Computed values

crystal; system; functional; remark; result
Cl-terminated Si(001)-(2×1) with one subsurface Ge atom directly below the reaction site; "reaction H2(g) + Cl* → H* + HCl(g) (exchange with a surface group; the two bonds swap partners) at a surface Si atom, 2.36 nm² surface cell"; r2SCAN+rVV10; -; "H-Si distance at the transition state (a bond that the reaction forms) 1.70 Å; H-Cl distance at the transition state (a bond that the reaction forms) 1.75 Å; H-H distance at the transition state (a bond that the reaction breaks) 0.90 Å; Si-Cl distance at the transition state (a bond that the reaction breaks) 2.63 Å; lower bound on the transition state's imaginary frequency 661 cm-1"
the aqueous oxidation of the Si-H bond of SiH(GeH3)2-H (a cluster model of SiGe) by HO2⁻; 3 further explicit waters, etchant at 1 mol/L, multistep oxidation; PBE0-D3(BJ)/SMD//B3LYP-D4; "this method missed its lab check; the change with temperature is unreliable"; log10 of the Eyring rate per bond in s⁻¹ (80 °C, 1 mol/L of etchant) 0.7
a-InGaZnO (In:Ga:Zn = 1:1:2); "O atom (bonded to 2 In and 2 Zn; 3.86 Å from the defect) at interstitial H (charge -1; as H on metal; nearest metals Zn at 1.7 Å, In at 1.9 Å, Zn at 3.2 Å, Ga at 3.3 Å and Ga at 3.3 Å)"; HSE06 on r2SCAN geometries; "such values missed their lab check; a learned potential made the glass; usually not the lowest form at this charge"; quadrupole coupling C_Q of ¹⁷O 3.26 MHz
polar orthorhombic (Pca21) HfO2 with In on 12.5% of the cation sites and Nb on 12.5% of the cation sites; stress-free, one quasi-random Hf24In4Nb4O64 cell, uniform polarization reversal with oxygen crossing the cation planes, through Pbcm; GGA-PBEsol; not checked against measurements; "switching barrier 146.9 meV per formula unit; energy of the reversed state relative to the start, with the dopants left in place 3.0 meV per formula unit; spontaneous polarization (half the charge switched along c) 68.2 μC/cm²"
a-InGaZnO (In:Ga:Zn = 4:1:1); "O atom (neighbours In at 2.10 Å (which has 5 O), In at 2.12 Å (5 O), In at 2.12 Å (5 O), In at 2.52 Å (6 O); 2.74 Å from the defect) at an O vacancy (charge +2; the missing O was bonded to 3 In and 1 Zn; nearest metals In at 2.3 Å, In at 2.4 Å, In at 2.4 Å, Zn at 2.7 Å and Ga at 3.6 Å)"; LAK ΔSCF on r2SCAN geometries; "not checked against measurements; a learned potential made the glass; includes a lasting rearrangement of the glass; without the cell's charged background, about 0.2 eV higher per unit of positive charge"; core-level O 1s binding-energy shift (relative to its element's mean in the defect-free film) 0.18 eV
bare Ru(0001) surface; "band of the in-plane vibration of H bonded to three Ru (the lower in wavenumber of 2 such; one mode per cell) at the reacting site after the step NH3 → NH2* + H* (NH3 dissociates at a bond to H), cell area 1.0 nm²"; r2SCAN+rVV10; "not checked against measurements; the product may have lower forms"; infrared intensity (per cell, field normal to the surface) 0.1 km/mol
α-cristobalite SiO2(101) with 4.9 single silanols per nm²; "band of the Si-O stretch of OH bonded to Si (mixed with the motion of the slab's own bonds; 2 modes per cell) at the reacting site after the step O-H* + HfBr4 → O-HfBr3* + HBr, 1.6 nm² cell"; rev-vdW-DF2; "such values missed their lab check in r2SCAN+rVV10; the product may have lower forms"; harmonic wavenumber (intensity-weighted mean) 924 cm-1
one Ta atom on free-standing pristine monolayer GaS; -; rev-vdW-DF2 on r2SCAN+rVV10 geometries; "not checked against measurements; a lower state that displaces an atom of the sheet isn't counted"; barrier to pass through the sheet from its deepest site 1.29 eV
Ruddlesden-Popper phase Sr5Ti4O13; (001) film at +3% biaxial strain, space group Cmc21, the ideal Ruddlesden-Popper cell's axes a ≤ b, single domain at 0 K and fixed strain; DFT-LDA; "the same calculation in r2SCAN+rVV10 missed its lab check; the cell is polar, so this may be a frozen ferroelectric's response"; "lowest principal static permittivity 29.2; middle principal static permittivity 43.9; highest principal static permittivity 69.0"
ZnO; Mg_Zn-F_O complex, charge +1, atom: Mg with 3 O at 1.93 to 1.94 Å and 1 F at 1.97 Å, part of the defect; r²SCAN; -; Bader charge of Mg (ground state) 1.67 e
a free-standing (001) film of 6 cation layers cut from tetragonal (P42/nmc) HfO2; indexed on a 3.6 × 3.6 × 5.2 Å cell, with 3 H2O taken up on each face per 25 Å² cell; HSE06 on r2SCAN+rVV10 geometries; "not checked against measurements; the film left that phase as it relaxed, and what it became depends on the search; some molecules are loosely bound and turn easily; sensitive to the arrangement of H; the k-mesh can miss a band edge"; "ionisation energy (face with the higher vacuum level) 7.76 eV; ionisation energy (face with the lower vacuum level) 7.72 eV; electron affinity (face with the higher vacuum level) 1.73 eV; electron affinity (face with the lower vacuum level) 1.68 eV; calculated band gap (counting any surface states) 6.0 eV"
atomic H adsorbed on GaN(10-10), with one OH on each top Ga and one H on each top N; 1.01/nm² coverage; r2SCAN+rVV10; "a self-trapped state could be lower; the gap nearly closes, so it's sensitive to the cell and method"; "net Bader charge on the adsorbate 0.64 e; vacuum level shift on adsorption -1.49 eV; magnitude of the adsorbate's Hirshfeld spin moment 0.01 μB"